Calculated properties

| formula | case | theory | remark | shortest Sb-Cu distance from the solute [Å] | Bader charge of the Sb solute [e] | Voronoi volume of the Sb solute [Å³] |
|---|---|---|---|---|---|---|
| Sb at the coincidence interface of Cu(111) with Ta-terminated trigonal Ta2N(0001) | most stable site, one solute atom per 0.72 nm², matched at 13:9 surface cells, rotated by 13.9°, Ta2N strained by -1.2% and -1.2% | DFT (r2SCAN) | an idealized interface, with no sites tried inside the Ta2N | 2.61 | 0.05 | 13.0 |